{"compound": "Na₄HgSe₃", "space_group": "Cc", "method": "r2SCAN+rVV10", "electrons per atom (filled shells, Hg 5d)": 9.9, "band centre from the valence band top (filled shells, Hg 5d) [eV]": -6.29, "electrons per atom (filled shells, Se 4p)": 5.2, "band centre from the valence band top (filled shells, Se 4p) [eV]": -1.16}
{"compound": "CaMg₂Zn₆", "space_group": "P6/mmm", "method": "r2SCAN", "electrons per atom (filled shells, Zn 3d)": 10, "band centre from the Fermi level (filled shells, Zn 3d) [eV]": -7.55}
{"compound": "TlYV₂O₈", "space_group": "I4̄m2", "method": "r2SCAN", "electrons per atom (filled shells, V 3d)": 2.9, "band centre from the valence band top (filled shells, V 3d) [eV]": -3.03, "electrons per atom (filled shells, O 2p)": 4.8, "band centre from the valence band top (filled shells, O 2p) [eV]": -1.97}
{"compound": "Ni₇Cu", "space_group": "Fm3̄m", "method": "r2SCAN", "electrons per atom (filled shells, Ni 3d)": 8.8, "band centre from the Fermi level (filled shells, Ni 3d) [eV]": -2.20, "electrons per atom (filled shells, Cu 3d)": 9.7, "band centre from the Fermi level (filled shells, Cu 3d) [eV]": -3.06}